compound, system, method, remark, C_Q (e²qQ/h) of ¹⁷O [MHz], quadrupole asymmetry parameter η
amorphous InGaZnO4 (cooled at 3 K/ps), "O atom (bonded to 2 In, 1 Ga and 1 Zn; 3.32 Å from the defect) at interstitial H (charge -1; as H on metal; nearest metals In at 1.8 Å, Ga at 2.1 Å, Ga at 2.6 Å, Ga at 2.8 Å and Ga at 2.8 Å)", r²SCAN, such values missed their lab check; a learned potential made the glass; usually not the lowest form at this charge; includes a lasting rearrangement of the glass, -3.30, 0.73